| Crystal | Space group | Case | Theory | Remark | Result |
|---|---|---|---|---|---|
| zinc-blende CdTe | F-43m | Pd on Cd's site | HSE | spin-orbit coupling matters here, and is left out; less sure for a partly filled d or f shell | transition level ε(0/+) measured from the VBM 0.13 eV; transition level ε(0/+) measured down from the CBM 1.45 eV; transition level ε(-/0) measured from the VBM 0.74 eV; transition level ε(-/0) measured down from the CBM 0.84 eV |
| 2H-MoTe2 | - | iron interstitial (Fe_{i}) | r²SCAN+rVV10 with HSE06 band edges | a lower state may be missing; less sure for a partly filled d or f shell | transition level ε(0/+) measured from the VBM 0.63 eV; transition level ε(0/+) measured down from the CBM 0.56 eV |
| wurtzite AlN | P63mc | Ti on Al's site next to interstitial H, net spin 0 μB at charge +2 and 1 μB at charge +1, in a metastable form at charge +1 | DD-r²SCAN | one charge is never the lowest (negative U); the pair isn't bound at some charges | transition level ε(+/2+) measured from the VBM 3.42 eV; transition level ε(+/2+) measured down from the CBM 3.23 eV |
| monoclinic HfO2 | P21/c, #14 | complex of a hafnium-site vacancy and a tungsten atom occupying a hafnium lattice site (V_{Hf}–W_{Hf}), net spin 0 μB at charge 0 and 1 μB at charge -1 | r²SCAN | one charge is never the lowest (negative U); this method missed its lab check | transition level ε(-/0) measured from the VBM 0.59 eV; transition level ε(-/0) measured down from the CBM 4.00 eV |
| monoclinic O2Zr | - | arsenic atom occupying an oxygen lattice site (As_{O}), on the O site with 3 Zr neighbours at a mean 2.09 Å, net spin 0 μB at charge +5 and 1 μB at charge +4, in a metastable form at charge +4 | HSE | it has rearranged away from the named sites; one charge is never the lowest (negative U) | transition level ε(4+/5+) measured from the VBM 3.05 eV; transition level ε(4+/5+) measured down from the CBM 2.24 eV |
| HfO4Zr | P-1, #2 | platinum atom occupying a zirconium lattice site (Pt_{Zr}), an ordered alloy | r²SCAN with HSE06 band edges | spin-orbit coupling matters here, and is left out; less sure for a partly filled d or f shell; the host's gap may be too narrow | transition level ε(0/+) measured from the VBM 0.99 eV; transition level ε(0/+) measured down from the CBM 4.39 eV; transition level ε(2-/0) measured from the VBM 2.94 eV; transition level ε(2-/0) measured down from the CBM 2.44 eV |
| O_i in a-InGaZnO4 | - | at a site where it rests at charge 0 as a peroxide ion, with O bonded to Ga at 1.86 Å, Ga at 2.25 Å, and O bonded to Zn at 1.92 Å | r²SCAN | a learned potential made the glass; not checked against measurements, and a related check on crystals missed; one site in one model; includes a lasting rearrangement of the glass | transition level ε(2-/0) measured from the VBM 0.25 eV |
| cubic SZn | - | cobalt interstitial (Co_{i}) | HSE | a lower state may be missing; less sure for a partly filled d or f shell; the host's gap may be too narrow; this method missed its lab check | transition level ε(+/2+) measured from the VBM 0.87 eV; transition level ε(+/2+) measured down from the CBM 2.50 eV; transition level ε(0/+) measured from the VBM 3.27 eV; transition level ε(0/+) measured down from the CBM 0.11 eV |
| anatase TiO2 | I41/amd | N on O's site, net spin 1 μB at charge +6 and 0 μB at charge +5, in a metastable form at charge +5 | r²SCAN | it has rearranged away from the named sites; one charge is never the lowest (negative U); an unsure charge correction; this method missed its lab check | transition level ε(5+/6+) measured from the VBM 0.88 eV; transition level ε(5+/6+) measured down from the CBM 1.65 eV |
| cubic O3Sc2 | - | molybdenum interstitial (Mo_{i}) | HSE | a lower state may be missing; less sure for a partly filled d or f shell; the host's gap may be too narrow; this method missed its lab check | transition level ε(4+/5+) measured from the VBM 1.33 eV; transition level ε(4+/5+) measured down from the CBM 4.39 eV; transition level ε(3+/4+) measured from the VBM 1.65 eV; transition level ε(3+/4+) measured down from the CBM 4.06 eV; transition level ε(0/+) measured from the VBM 4.32 eV; transition level ε(0/+) measured down from the CBM 1.40 eV |
| alpha-BeO | - | boron atom occupying a beryllium lattice site (B_{Be}), net spin 1 μB at charge 0 and 0 μB at charge -1 | HISS | one charge is never the lowest (negative U); this method missed its lab check | transition level ε(-/0) measured from the VBM 7.50 eV; transition level ε(-/0) measured down from the CBM 3.35 eV |
| rutile F2Mg | P42/mnm, #136 | gold interstitial (Au_{i}) | HSE | a lower state may be missing; spin-orbit coupling matters here, and is left out; less sure for a partly filled d or f shell; the host's gap may be too narrow; the guest may have taken a host atom's site; this method missed its lab check | transition level ε(+/2+) measured from the VBM 2.83 eV; transition level ε(+/2+) measured down from the CBM 6.63 eV |
| MgSe4Zn3 | P-43m, #215 | rhenium atom occupying a magnesium lattice site (Re_{Mg}), an ordered alloy | r²SCAN with HSE06 band edges | spin-orbit coupling matters here, and is left out; less sure for a partly filled d or f shell; the host's gap may be too narrow | transition level ε(+/2+) measured from the VBM 0.79 eV; transition level ε(+/2+) measured down from the CBM 1.85 eV; transition level ε(0/+) measured from the VBM 1.86 eV; transition level ε(0/+) measured down from the CBM 0.78 eV |
| AlInP2 | P-4m2, #115 | cobalt interstitial (Co_{i}) | HSE | a lower state may be missing; less sure for a partly filled d or f shell; this method missed its lab check | transition level ε(+/2+) measured from the VBM 0.34 eV; transition level ε(+/2+) measured down from the CBM 1.92 eV; transition level ε(0/+) measured from the VBM 1.90 eV; transition level ε(0/+) measured down from the CBM 0.37 eV |
| Si adatom on free-standing monolayer InSe | - | - | r²SCAN+rVV10 with spin–orbit coupling | the same atoms are lower as another defect; such values missed their lab check | transition level ε(0/+) measured from the VBM 1.11 eV; transition level ε(0/+) measured down from the CBM 0.93 eV; vacuum-aligned ε(+1/0) -5.13 eV; transition level ε(-/0) measured from the VBM 1.75 eV; transition level ε(-/0) measured down from the CBM 0.29 eV; vacuum-aligned ε(0/-1) -4.49 eV |
| C | Fd-3m, #227 | complex of substitutional nitrogen and substitutional beryllium (N_{C}–Be_{C}), in its lowest form at each charge | r²SCAN | - | transition level ε(-/0) measured from the VBM 0.88 eV; ∂(ε(0/-1) − E_VBM)/∂P -1 meV/GPa; ∂(E_CBM − ε(0/-1))/∂P 6 meV/GPa |
| Si | - | complex of substitutional platinum and substitutional bismuth (Pt_{Si}–Bi_{Si}), net spin 0 μB at charge +1 and 1 μB at charge 0 | DD-r²SCAN | the spin is unsure | transition level ε(0/+) measured from the VBM 0.49 eV; transition level ε(0/+) measured down from the CBM 0.66 eV |
| Al3InP4 | P-43m, #215 | iron atom occupying an aluminum lattice site (Fe_{Al}), an ordered alloy | HSE | less sure for a partly filled d or f shell; the host's gap may be too narrow; this method missed its lab check | transition level ε(-/0) measured from the VBM 0.95 eV; transition level ε(-/0) measured down from the CBM 1.45 eV |
| CuAu-I ordered InGaAs2 | P-4m2 | Pd on Ga's site, net spin 0 μB at charge +1 and 1 μB at charge 0 | HISS | this method missed its lab check | transition level ε(0/+) measured from the VBM 0.04 eV; transition level ε(0/+) measured down from the CBM 0.91 eV |
| AlGaSb2 | P-4m2, #115 | cadmium atom occupying an aluminum lattice site (Cd_{Al}), an ordered alloy | DD-RSH-CAM | spin-orbit coupling matters here, and is left out; may be too deep; this method missed its lab check | transition level ε(-/0) measured from the VBM 0.23 eV; transition level ε(-/0) measured down from the CBM 0.93 eV |
| P_O in free-standing monolayer BiOCl | - | - | rev-vdW-DF2 | one charge is never the lowest in HSE06 (negative U); such values missed their lab check | transition level ε(0/+) measured from the VBM 2.43 eV; transition level ε(0/+) measured down from the CBM 0.32 eV; vacuum-aligned ε(+1/0) -5.23 eV; transition level ε(-/0) measured from the VBM 1.15 eV; transition level ε(-/0) measured down from the CBM 1.60 eV; vacuum-aligned ε(0/-1) -6.51 eV |
| alpha-quartz O2Si | - | complex of a lithium interstitial and a magnesium atom occupying a silicon lattice site (Li_{i}–Mg_{Si}), net spin 1 μB at charge 0 and 0 μB at charge -1 | r²SCAN | this method missed its lab check | transition level ε(-/0) measured from the VBM 1.32 eV; transition level ε(-/0) measured down from the CBM 5.29 eV |
| GaN | - | complex of a germanium atom occupying a gallium lattice site and an iron atom occupying a gallium lattice site (Ge_{Ga}–Fe_{Ga}), net spin 5 μB at charge +1 and 4 μB at charge 0 | HISS | this method missed its lab check | transition level ε(0/+) measured from the VBM 2.23 eV; transition level ε(0/+) measured down from the CBM 1.83 eV |
| single interstitial Rh atom in a-GeO2 | - | mean over cells' lowest sites | PBEsol on r²SCAN geometries | not checked against measurements; a learned potential made the glass; this method may prefer other sites | transition level ε(+/2+) measured from the VBM 1.22 eV; transition level ε(0/+) measured from the VBM 1.99 eV |